compound & space group & case & theory & remark & result \\
\hline
cubic AlCoRh₂ & Fm3̄m & - & HSE06 & - & calculated band gap 0.00 eV \\
Pd5Ag2 & C2/c & (110) surface, 9.0 Å film & HSE06 & doubtful: it includes the strain energy of another functional's geometry & E_surf 1.31 J/m2 \\
Ba4MgCd3 & Im-3m & - & BEEF-vdW & - & ΔH_f -0.30 eV per atom \\
tetragonal NiCo₄Si₁₀ & I4/mmm & - & PBEsol & - & density of states N(E) averaged over approximately E_F ± 0.4 eV 0.296 states/eV per atom \\
SrCa2Zn2 & - & (100) film, about 9 Å thick (on the ordered crystal's own axes), with Mg for the outermost Ca & HSE06 & doubtful & density of states N(E) averaged over approximately E_F ± 0.2 eV 0.598 states/eV per atom \\
BaMgCuAs2 & I-4m2 & (100) surface, 8.4 Å film & mBEEF & - & calculated band gap 0.00 eV \\
tetragonal MoWGeSi₃ & P4mm & Ga_Si (next to 4 Ge, 1 Mo, 1 Si and 4 W), 1 in every 12 substituted & PET-MAD-S 1.6 (machine-learned potential) & - & substitution energy 0.31 eV \\
trigonal Al₄Ga₂N₃As₃ & P3m1 & Te_As (next to 1 Al and 3 Ga), 1 in every 9 substituted & PET-MAD-S 1.6 (machine-learned potential) & - & substitution energy 1.10 eV \\
triclinic CoPdAg₂F₆ & P1̄ & - & PBEsol+U & - & magnetic moment per atom 0.30 μB per atom \\
InGa5P6 & Pmm2 & Zn substituting for Ga (site 3 of 3), 1 in 10 & WC & doubtful: it includes the strain energy of another functional's geometry & substitution energy 0.82 eV \\
monoclinic AuCa₂Sr₂ & C2/m & K_Sr, 1 in every 12 substituted & PBEsol & doubtful: the cells may differ in a second way, such as a distortion that only some of them made, so their differences needn't come from the stated change & substitution energy 0.51 eV \\
WPt2 & - & (010) film, about 8 Å thick & r2SCAN & - & calculated band gap 0.00 eV \\
monoclinic Ge₂Si & C2 & Va_Ge⁰ (site 2 of 4), Si-rich environment, 24 atoms per supercell & WC & doubtful: it includes the strain energy of another functional's geometry & defect formation energy 2.40 eV \\
orthorhombic Nb₅TaAs₃P₃ & Imm2 & Va_P⁰ (site 1 of 3), 48-atom cell, μ_i = μ_i(pure element) & r2SCAN & - & defect formation energy 4.50 eV \\
rhombohedral Li₂HfCl₆ (lithium hexachlorohafnate) & R3̄ & nanosheet, 3 layers thick & r²SCAN+D3(BJ) & - & energy of cleavage 0.21 J/m2 \\
cubic CuBC₄N₄ (copper(I) tetracyanoborate) & P4̄3m & Ga_N, 1 in every 16 substituted & LDA+U & - & calculated highest occupied to lowest unoccupied eigenvalue gap 1.260 eV \\
monoclinic In₂SSe₂ & C2/m & - & r²SCAN+rVV10 & - & calculated direct band gap 1.719 eV \\
rhombohedral MoTa₄S₁₀ & R3m & vanadium at the tantalum position (site 4 of 4), with 25% vanadium & r²SCAN+D3(BJ) & - & a 3.270 Å; lattice parameter c 90.95 Å; mean dopant-site bond length (CN = 6) 2.382 Å; per-atom volume change ΔV/V_0 -1.793 % \\
tetragonal ZnCo₃Sc₄ & P4/mmm & - & PBEsol & - & density of states N(E) averaged over approximately E_F ± 0.4 eV 0.565 states/eV per atom; spin polarization around the Fermi energy 1.70 %; largest local spin magnetic moment μ_spin 0.423 Bohr magnetons \\
trigonal Ta₃NaK₂O₉ & P3̄m1 & Hf_Ta (site 1 of 2), 1 in every 6 substituted & PBEsol & - & calculated width of the largest electronic gap close to E_F 2.508 eV; calculated highest occupied to lowest unoccupied eigenvalue gap 0.000 eV \\
monoclinic Ag₂Ca₂Te₂ICl & C2/m & - & rev-vdW-DF2 & - & average electron effective mass 0.26 mₑ \\
hexagonal Sn₅Cu₆Au & P6̄m2 & Cuᵢ⁰, 36-site supercell & PBEsol & - & density of states N(E) averaged over approximately E_F ± 0.4 eV 0.360 states/eV per atom \\
triclinic CoCd₂As₂O₈ & P1̄ & - & PBEsol & - & ΔH_f -1.17 eV per atom \\
orthorhombic Ti₅Si & Cmmm & Mo_Ti (site 1 of 3), 1 in every 30 substituted & LDA & doubtful: it includes the strain energy of another functional's geometry & substitution energy 0.06 eV \\